* hydroxylated (1̄11) face of monoclinic-phase HfO₂ bearing 2.3 terminal and 2.3 bridging OH groups per square nanometer, surface Hf atom (bonded to 6 O, and to F of the adsorbate; 1.8 Å below the adsorbate-free surface's top heavy atom; one of 2 alike) beside intact adsorbed TiF4, surface coverage 0.76 nm⁻²: HSE06 ΔSCF on r²SCAN+rVV10 geometries (remark: its lab check passed, but had no case like this; less sure for a transition metal in a compound) ΔBE(Hf 4f7/2) vs. the substrate peak 0.22 eV